ordered Hf₀.₅Ti₀.₅Mo (Fm3̄m) was studied in SevenNet-0 (machine-learned potential), where its volume equals 17.3 Å³ per atom.

Within rigid-ion Morse (force field), Ba₂SrO₃ (Immm) is found to have a lowest optical phonon at the zone centre (negative if imaginary) of 86.94 cm⁻¹.